Simulation summary

When an Ir substitutional on Ta (site 2 of 2) in hexagonal Ta4SrO11 in P6322 (1 out of 8) is calculated with r2SCAN meta-GGA, the ΔE_sub is 8.8 eV. When the orthorhombic NiEu2BaO5(100) surface in Immm (7.5 Å thick layer) is calculated with r2SCAN meta-GGA, the density of states within about 0.2 eV of the Fermi energy is 0.537 states/eV per atom, the spin polarisation of the electronic states near the Fermi level is 100 % and the highest spin moment of any atom is 6.274 Bohr magnetons. We ran DFT (PBEsol) on SrPb2SnO in P4/mmm (remark: doubtful: the cell and its end members may not have kept one structure) and found that its energy relative to the composition-weighted average of Sr3SnO and Pb3SnO in their Pm-3m forms is -85.63 meV per atom. We ran AM05 on trigonal SrBa2S3 in P-3m1 and found that its Debye temperature from elastic constants is 274.1 K. When a sheet of NiSe2 in P-3m1 (2 layers) is calculated with HISS (remark: doubtful: this k-mesh is coarse for a metal), the vacuum work function is 5.1 eV. When NiCu2Si in I-4m2 is calculated with DFT (PBEsol), the elastic constant C13 is 180.1 GPa, the elastic constant C33 is 230.5 GPa, the elastic constant C44 is 87.74 GPa, the Voigt-Reuss-Hill Poisson ratio ν_VRH is 0.366, the longitudinal sound speed in the polycrystalline material is 5.794 km s⁻¹ and the transverse sound velocity v_t of the polycrystalline aggregate is 2.659 km s⁻¹. When a neutral missing vanadium atom (site 3 of 7) in orthorhombic Pd3V13 in Amm2 (Pd-rich limit, 32-atom supercell) is calculated with PET-MAD-S 1.6 (machine-learned potential), the ΔE_f is 2.5 eV. When a neutral missing Sr atom in tetragonal ordered SrCu2As0.5Sb1.5 in P-4m2 (30-site supercell) is calculated with vdW-DF-cx, the density of states within about 0.4 eV of the Fermi energy is 0.346 states/eV per atom. When a neutral missing Hf atom (site 3 of 3) in trigonal Hf10Ge7 in P-31m (34-site supercell) is calculated with HSE06 hybrid DFT, the density of states within about 0.4 eV of the Fermi energy is 0.430 states/eV per atom. When the tetragonal Pd4Sr2As3(100) surface in I-4m2 (8.5 Å thick layer) is calculated with DFT-LDA (remark: doubtful: it includes the strain energy of another functional's geometry), the E_surf is 1.2 J/m². When Sc3Ir2In3 in P-62m is calculated with r²SCAN+D3(BJ)-ATM+SOC, the density of states within about 0.2 eV of the Fermi energy is 0.665 states/eV per atom. When a Sb substitutional on vanadium in hexagonal MoVN2 in P-6m2 (1 out of 9) is calculated with DFT (PBEsol), the density of states within about 0.4 eV of the Fermi energy is 0.475 states/eV per atom.